Within MACE-MPA-0+D3(BJ) (machine-learned potential), Hf4S7Se in Cm is found to have a lowest zone-center optical phonon frequency (negative if imaginary) of 41.92 cm⁻¹. Within TASK, the point defect Te_At in K₂LaO₆At in Fm-3m (1 in 4) is found to have a M_tot per cell of 0.988 μ_B and a largest on-site spin moment of 0.138 μ_B. Within GGA-PBEsol, a (11-20) slab of Ta₃NbC₂N₂ in P-6m2 (7.4 Å film) is found to have a work function φ of 4.31 eV. The neutral point defect v_Ga (8-fold site) in SrAu₆Ga₄ in P-6m2 (33-atom cell, from the pure elements) was studied in r2SCAN meta-GGA, where its energy of formation equals 0.97 eV.